## LiAlO₂ (lithium aluminum oxide) (Cccm)
r²SCAN results
formation enthalpy: -2.94 eV per atom
experiment: LiAlO2 (phase not stated): formation enthalpy -1188.7 kJ/mol (298 K)

## CaPt intermetallic (Pm3̄m)
r²SCAN results
formation enthalpy: -0.92 eV per atom

## calcium silver arsenide (CaAgAs) (P6̄2m)
GGA-PBE results
formation enthalpy: -0.79 eV per atom

## lithium bismuth oxide (LiBiO₂) (Ibam)
GGA-PBE results
formation enthalpy: -1.48 eV per atom

## RbAg intermetallic (Pm3̄m)
r²SCAN results
formation enthalpy: 0.15 eV per atom

## KPdPtZn3 (P-6m2)
r²SCAN results
formation enthalpy: -0.39 eV per atom

## LiPbBO₃ (P3)
GGA-PBE results
formation enthalpy: -1.95 eV per atom

## LaCu2AuSi (I4mm)
r²SCAN results
formation enthalpy: -0.52 eV per atom

## BaEuSiO₄ (Cm)
GGA-PBE results
formation enthalpy: -2.92 eV per atom

## LiSrSb (Pnma)
r2SCANh results
formation enthalpy: -1.17 eV per atom

## AgFeOBr2 (P21/c)
r2SCAN+U+rVV10 results
formation enthalpy: -0.84 eV per atom

## cesium gallium oxide (CsGaO₂) (Fd3̄m)
r²SCAN results
formation enthalpy: -1.96 eV per atom

## Ca(OH)Cl·H₂O (Cm)
r2SCAN+D3 results
formation enthalpy: -1.81 eV per atom

## nickel bismuth sulfide (Ni₃Bi₂S₂) (Pmma)
r²SCAN results
formation enthalpy: -0.28 eV per atom

## cerium nickel silicide (Ce₃Ni₆Si₂) (Im3̄m)
r²SCAN results
formation enthalpy: -0.55 eV per atom

## Li₂OH₃F₃ (Cmc2₁)
GGA-PBE results
formation enthalpy: -2.02 eV per atom